1. SrCaSnO$_{4}$ [Cmcm]: DFT-HSE06 ⟨d$_{NN}$⟩ for Ca 2.247 Å
2. Hf$_{2}$Pt$_{3}$Ni$_{3}$ [P6$_{3}$/mmc], Ti substituting for Hf (Ti$_{Hf}$) (site 2 of 2), 1 of 12 replaced: DFT-HSE06 substitutional energy 0.7 eV
3. V$_{2}$CS [R-3m], (11-20) surface, 9.1 Å thick film: DFT-PBEsol E$_{surf}$ 2.4 J m⁻²
4. Sr$_{2}$Ag$_{2}$ZrSe$_{5}$ [C2/m]: SevenNet-0+D3(BJ) (machine-learned potential) mean atomic volume 25 Å3/atom
5. SrPd$_{2}$Si$_{2}$, (100) slab, ~8 Å thick, outermost Pd replaced by Zn: HISS+SOC E$_{vac}$ − E$_{F}$ 3.8 eV
6. La$_{2}$Rh$_{4}$ZnGa$_{3}$ [P-4m2], neutral vacant Rh site (Va$_{Rh}$) (site 2 of 3), relative to the pure elements, supercell of 30 atoms: DFT-r2SCAN energy of formation 1.9 eV
7. Mo$_{3}$W$_{3}$Ir$_{4}$Ni$_{2}$ [Imm2]: MACE-MPA-0 (machine-learned potential) E$_{form}$ -0.1 eV per atom
8. Fe$_{2}$NiPt [P4/mmm]: DFT-r2SCAN density of states within about 0.4 eV of the Fermi energy 0.620 states/eV per atom, spin polarization P close to the Fermi level -56.64 %, largest atomic spin magnetic moment 3.086 Bohr magnetons, mixing energy relative to FePt and FeNi in the P4/mmm structure -20.94 meV/atom
9. Ag$_{2}$GaS$_{3}$ [Cc], (010) surface, 17.9 Å thick film: HISS (remark: doubtful: it includes the strain energy of another functional's geometry) E$_{surf}$ 0.5 J m⁻²
10. K$_{3}$VO$_{8}$ [I-42m]: DD-PBE0 (remark: doubtful) calculated widest DOS gap near the Fermi level E$_{F}$ 5.078 eV
11. Ni$_{4}$GeSi [P4mm]: DFT-r2SCAN cell parameter a 3.445 Å, cell parameter along the c axis 5.903 Å
12. Pt2CuAl [I4/mmm], Sn substituting for Al, 1 in 8: AM05 density of states within about 0.4 eV of the Fermi energy 0.253 states/eV per atom